Calculated properties

compound; symmetry; case; method; remark; result; lab value
fluorite ThO2; -; ε_biax = -1% in the (001) plane; DFT-PBEsol; -; ε(0) 18.9; unstrained ThO2 (Fm-3m): static permittivity = 18.9 (298 K)
monoclinic K4AgAuBi2; No. 12; ε_biax = +1% in the (100) plane; DFT-r2SCAN; -; "hole effective mass (harmonic mean over directions) 1.233 mₑ; strain energy per atom 0.517 meV/atom; mean biaxial stress (tension positive) 0.238 GPa"; -
cubic Rb2MoCl6; No. 225; -; DFT-PBEsol; -; "theoretical density 3.307 g/cm^3; mean nearest-neighbour distance 2.619 Å; a-axis lattice constant 9.876 Å; mean bond length between the Mo site and its 6 nearest neighbours 2.369 Å"; a = 9.99 Å (K2PtCl6 type, X-ray powder diffraction)
rhombohedral K4ZnP2; No. 166; ε_biax = +1.5% in the (0001) plane; DFT-PBEsol; -; "strain energy per atom 1.860 meV/atom; mean biaxial stress (tension positive) 0.580 GPa"; -
monoclinic LaP5; No. 11; under biaxial strain of +1.5% in the (001) plane, other dimensions fixed; DFT-PBEsol; doubtful: this method may have relaxed the cell to another structure than the given one; "strain energy per atom 4.434 meV/atom; mean biaxial stress (tension positive) 2.341 GPa"; -
monoclinic Cs2CuV3F12; No. 12; -; PBE+U; -; enthalpy of formation -3.02 eV atom⁻¹; -
tetragonal ordered Hf0.25Zr0.5Ti0.25O2; No. 111; -; PBE+U; -; V/N 11.1 Å3/atom; -
Pt3Al; Pm-3m; -; PET-OMat-S (machine-learned potential); -; total energy with respect to the P4/mbm structure 7.96 meV/atom; -